CaP₂Pd₂ (space group I4/mmm)
functional: r2SCAN + spin-orbit coupling
remark: not checked against measurements
Sharvin conductance per unit area through the (001) plane: 0.656 ×10¹⁵ S/m²
Sharvin conductance per unit area through the (100) plane: 0.485 ×10¹⁵ S/m²
Sharvin conductance per unit area through the (110) plane: 0.497 ×10¹⁵ S/m²
Sharvin conductance per unit area through the (101) plane: 0.532 ×10¹⁵ S/m²
Sharvin conductance per unit area through the (111) plane: 0.512 ×10¹⁵ S/m²
average Sharvin conductance per unit area over all plane orientations: 0.565 ×10¹⁵ S/m²

B₂Ir₆Sn₅ (space group P6̄2m), DFT-r2SCAN optimised crystal structure
functional: DFT (PBEsol)
Sharvin conductance per unit area through the (0001) plane: 0.327 ×10¹⁵ S/m²
Sharvin conductance per unit area through the (101̄0) plane: 0.230 ×10¹⁵ S/m²
Sharvin conductance per unit area through the (112̄0) plane: 0.237 ×10¹⁵ S/m²
Sharvin conductance per unit area through the (101̄1) plane: 0.274 ×10¹⁵ S/m²